B2 FeCo (Pm-3m), dilute P solute by r²SCAN (remark: it replaces Fe) => solution energy at the solubility limit 0.59 eV, solute misfit volume -1.8 Å³ per solute atom
V5SiC2 (I4/mcm), dilute Pt solute by r²SCAN (remark: it replaces Si) => solution energy at the solubility limit 1.26 eV, solute misfit volume 5.6 Å³ per solute atom
hexagonal Mn3Sn (P63/mmc), dilute Al solute by r²SCAN (remark: it replaces Sn) => solution energy at the solubility limit 0.32 eV, solute misfit volume -7.8 Å³ per solute atom
V3GeC (Cmcm), dilute Cu solute by r²SCAN (remark: it replaces Ge) => solution energy at the solubility limit 0.45 eV, solute misfit volume -1.6 Å³ per solute atom
Ta4C3N (Pm-3m), dilute Ag solute by r²SCAN (remark: it replaces Ta) => solution energy at the solubility limit 2.94 eV, solute misfit volume 3.7 Å³ per solute atom
YNi12B6 (R-3m), dilute Sn solute by r²SCAN (remark: it replaces Ni) => solution energy at the solubility limit 1.74 eV, solute misfit volume 9.2 Å³ per solute atom
ZrBe2 (P6/mmm), dilute Ca solute by r²SCAN (remark: it replaces Zr) => solution energy at the solubility limit 1.98 eV, solute misfit volume 8.0 Å³ per solute atom
orthorhombic platinum silicide (Pnma), dilute P solute by r²SCAN (remark: it replaces Si) => solution energy at the solubility limit 1.40 eV, solute misfit volume 1.0 Å³ per solute atom
rock-salt scandium monosulfide, dilute Cu solute by r²SCAN (remark: it replaces S) => solution energy at the solubility limit 0.09 eV, solute misfit volume 1.9 Å³ per solute atom
cubic Laves phase lanthanum dialuminide (Fd-3m), dilute Si solute by r²SCAN (remark: it replaces Al) => solution energy at the solubility limit 0.71 eV, solute misfit volume -4.3 Å³ per solute atom
molybdenum mononitride (MoN) (P63/mmc), dilute N-site B by r²SCAN => solution energy at the solubility limit 0.69 eV, solute misfit volume 1.9 Å³ per solute atom
C49 titanium disilicide, dilute Zn solute by r²SCAN (remark: it replaces Si) => solution energy at the solubility limit 0.01 eV, solute misfit volume 0.7 Å³ per solute atom